First-principles data

Crystal; System; Theory; Density of states within about 0.4 eV of the Fermi level [states/eV per atom]; Spin polarisation near the Fermi level [%]; Largest spin moment on one atom [μB]; Energy relative to the parallel start [meV per Co atom]
CoH2O2; 2D sheet, up-up-down magnetic order; rev-vdW-DF2; 0.687; -25.84; 2.512; 39.22